At the HISS level, interstitial C near the interface of amorphous Al2O3 on amorphous InGaZn4O7 (1.8 Å into the amorphous InGaZn4O7 from interface 1, bonded to 3 O at charge +4, bonded to 1 O + 2 Zn at charge 0) (remark: one site in one model; one charge is only metastable; not converged with the cell's size; its depth differs with its charge; the same calculation in HSE06 missed its lab check) shows a +2/+1 CTL referenced to the VBM of amorphous InGaZn4O7 of 4.50 eV.

According to HISS, an O vacancy with 2 N in place of 2 O beside it near the interface of amorphous HfO2 on amorphous InGaZn4O7 (0.6 Å into the amorphous InGaZn4O7 from interface 1) (remark: one site in one model; involves a charge at which two N have bonded as N2 or its anion; the defect moves or rebonds away from this site; includes a wider rearrangement of the stack; an unsure charge correction; the same calculation in HSE06 missed its lab check) has a +6/+2 CTL referenced to the VBM of amorphous InGaZn4O7 of 2.18 eV.